Calculated properties

RuRh4Al5 [P4/mmm] by DFT-r2SCAN => atomic volume 13.2 Å³ per atom
weberite-type Ag2MgFeF7 by r²SCAN+U => mean Ag Bader volume 19.5 Å^3, mean Mg Bader volume 4.4 Å^3, mean Fe Bader volume 7.2 Å^3, mean F Bader volume 13.5 Å^3
tetragonal BaSr14La [#123] by DFT-r2SCAN => net spin moment 0.05 μ_B/atom
tetragonal Ba8Y4CuW3O24 [#139] by r²SCAN shifted to the HSE06 gap => long-wavelength refractive index 2.03, high-frequency dielectric constant ε_∞ 4.14, RI at 589 nm 2.08, double refraction at long wavelengths 0.032, birefringence Δn at 589 nm 0.043, photon energy hν at the 1 per micron onset of direct absorption 3.46 eV
La2Zn2In3 [Cmcm] by DFT-r2SCAN => interband contribution to ε_2 at 0.5 eV 36, interband contribution to ε_2 at 0.75 eV 29, interband contribution to ε_2 at 1 eV 40, interband contribution to ε_2 at 1.25 eV 32, interband contribution to ε_2 at 1.5 eV 31, interband contribution to ε_2 at 2 eV 26
tetragonal Cr3GeN [#113] by DFT-r2SCAN => mean net atomic charge of Cr from Bader analysis 0.91 e, mean net atomic charge of Ge from Bader analysis -1.02 e, mean net atomic charge of N from Bader analysis -1.70 e
tetragonal Cu2Te2O5Br2 [#81] by DFT-r2SCAN => electron eff. mass (ab plane) 14 m₀, effective electron mass in the c direction 13 m₀
CaThRh4 [F-43m] by DFT-r2SCAN => electronic density of states N(E_F) with SO coupling 0.53 per eV per atom
monoclinic Rb3AcPu2Te6 [#12] by r²SCAN+rVV10 => electron band mass 12.00 m₀
monoclinic Er(SeO3)F [#14] by DFT-r2SCAN => atomic volume 13.1 Å³ per atom
tetragonal Hf2MoRu5B2 [#127] by DFT-r2SCAN => Hf 5d partial density of states at the Fermi level per eV per Hf atom 0.15, Mo 4d partial density of states at the Fermi level per eV per Mo atom 0.65, Ru 4d partial density of states at the Fermi level per eV per Ru atom 0.18, B 2p partial density of states at the Fermi level per eV per B atom 0.045
tetragonal ThRh2Cd [#123] by DFT-r2SCAN => interband contribution to ε_2 at 0.5 eV 17, interband contribution to ε_2 at 0.75 eV 21, interband contribution to ε_2 at 1 eV 20, interband contribution to ε_2 at 1.25 eV 22, interband contribution to ε_2 at 1.5 eV 23, interband contribution to ε_2 at 2 eV 27